Q: What does a dielectric-dependent hybrid+SOC give for the La0.5Y0.5Al0.25Sc0.75O3/BiScO3 heterojunction, pseudomorphic on La0.5Y0.5Al0.25Sc0.75O3(001)?
A: The ΔEv (La0.5Y0.5Al0.25Sc0.75O3 relative to BiScO3) is -0.997 eV, the calculated band gap of La0.5Y0.5Al0.25Sc0.75O3 is 6.431 eV and the calculated band gap of BiScO3 is 3.611 eV.

Task: estimate the a dielectric-dependent hybrid+SOC result for the PbTiO3/SrZr0.75Sn0.25O3 heterojunction, pseudomorphic on KTaO3(001).
Answer: ΔEv (PbTiO3 relative to SrZr0.75Sn0.25O3) 1.656 eV, calculated band gap of PbTiO3 2.368 eV and calculated band gap of SrZr0.75Sn0.25O3 6.425 eV

Task: estimate the a dielectric-dependent hybrid+SOC result for the Ba0.5Sr0.5HfO3/BiInO3 heterojunction, pseudomorphic on BaZrO3(001).
Answer: ΔEv (Ba0.5Sr0.5HfO3 relative to BiInO3) -0.909 eV, calculated band gap of Ba0.5Sr0.5HfO3 5.913 eV and calculated band gap of BiInO3 3.269 eV

Q: What does a dielectric-dependent hybrid+SOC give for the β-(Al0.75In0.25)2O3/β-AlGaO3 heterojunction, pseudomorphic on β-AlGaO3(010) (remark: this method failed a lab check: barrier for holes)?
A: The ΔEv (β-(Al0.75In0.25)2O3 relative to β-AlGaO3) is -0.237 eV.

Task: estimate the HSE06+SOC result for the Zn0.75Mg0.25S0.0625Te0.9375/InAs heterojunction, pseudomorphic on InAs(110).
Answer: ΔEv (Zn0.75Mg0.25S0.0625Te0.9375 relative to InAs) -0.301 eV, calculated band gap of Zn0.75Mg0.25S0.0625Te0.9375 2.108 eV and calculated band gap of InAs 0.300 eV

Q: What does a dielectric-dependent hybrid+SOC give for the Ca0.5Pb0.5SnO3/PbSnO3 heterojunction, pseudomorphic on PbSnO3(001)?
A: The ΔEv (Ca0.5Pb0.5SnO3 relative to PbSnO3) is 0.062 eV, the calculated band gap of Ca0.5Pb0.5SnO3 is 3.217 eV and the calculated band gap of PbSnO3 is 3.003 eV.

Q: What does HSE06+SOC give for the GeSn (Sn fraction 0.09375)/Zn0.5Cd0.5S0.25Se0.75 heterojunction, pseudomorphic on In0.6875Al0.3125P(110)?
A: The ΔEv (Ge0.90625Sn0.09375 relative to Zn0.5Cd0.5S0.25Se0.75) is 1.617 eV, the calculated band gap of Ge0.90625Sn0.09375 is 0.298 eV and the calculated band gap of Zn0.5Cd0.5S0.25Se0.75 is 1.903 eV.

Task: estimate the a dielectric-dependent hybrid+SOC result for PbHf0.75Sn0.25O3/BiIn0.25Lu0.75O3 on SrSnO3(001).
Answer: ΔEv (PbHf0.75Sn0.25O3 relative to BiIn0.25Lu0.75O3) -0.271 eV, calculated band gap of PbHf0.75Sn0.25O3 3.119 eV and calculated band gap of BiIn0.25Lu0.75O3 3.632 eV